Simulation summary

Ga3PtFe2 in No. 123 / WC / theoretical energy band gap: 0.00 eV
ZnGeAs2 in No. 115 / WC / theoretical energy band gap: 0.00 eV; vs measured: ZnGeAs2 (chalcopyrite, I-42d): band gap 1.15 eV (300 K)
InLaSeTe in No. 160 / hybrid DFT (HSE06) / theoretical energy band gap: 1.28 eV
Mg2CdZnO4 in Pm / PBEsol+D3 / theoretical energy band gap: 1.42 eV
CO2-III, -1.2% axial strain in the [100] direction / HSE06+D3 / theoretical energy band gap: 8.33 eV
SbBN2 in P21/m / DFT (LDA) / theoretical energy band gap: 0.00 eV
PtSn2S6 in No. 12 / rev-vdW-DF2 / theoretical energy band gap: 0.97 eV
Np in No. 129, biaxially strained by +2% in the (001) plane / revTPSS / theoretical energy band gap: 0.00 eV; vs measured: unstrained Np (β, P4/nmm): band gap 0 eV (metallic, no gap)
SnF4 in No. 15 / HSE06+D3(BJ) / theoretical energy band gap: 5.03 eV
Mg2BaSi2O7 in No. 15, -2% axial strain in the [100] direction / hybrid DFT (HSE06) / theoretical energy band gap: 6.54 eV
Al2Cu3FeHf2 in No. 156 / HISS / theoretical energy band gap: 0.00 eV
GaCoNiRu in No. 216 / PBEsol+DMFT / theoretical energy band gap: 0.00 eV